Simulation summary

AgNiCl3 in No. 161 was studied in DFT-HSE06, where its calculated least direct gap equals 3.67 eV.
When PbS (rocksalt, Fm-3m) is measured, the smallest direct gap is 0.41 eV (300 K). Within DFT-r2SCAN, lead sulphide in No. 63 is found to have a calculated least direct gap of 1.56 eV.
Within r²SCAN+D4, P4Se4 in No. 15 is found to have a formation energy of -0.03 eV/atom.
Zn(ClO4)2 in R-3 was studied in r²SCAN+rVV10, where its bulk modulus equals 24 GPa.
Sr3Co2Rh4Si6 in No. 119 was studied in DFT-r2SCAN, where its magnetic moment equals 0.00 μB/atom.
Within DFT-r2SCAN, Cu3Pd4O8 in No. 71 is found to have a magnetic moment of 0.06 μB/atom.
Within r²SCAN+U+rVV10, K2MnCl3 in No. 12 is found to have a volume of 30.1 Å³/atom.
Within DFT-r2SCAN, orthorhombic MnNiSi is found to have a formation energy of -0.53 eV/atom.
Within DFT-PBE, Ni5AlSi2 in Pbam is found to have a shear modulus of 71.6 GPa and a Young's modulus of 191 GPa.
Within DFT-r2SCAN, Ta4As3Te in No. 187 is found to have a volume of 18.3 Å³/atom.
SrZn2OS2 in No. 31 was studied in DFT-HSE06, where its magnetic moment equals 0.00 μB/atom.
KBiO2 in No. 15 was studied in r²SCAN+rVV10, where its shear modulus equals 21 GPa and its Young's modulus equals 54 GPa.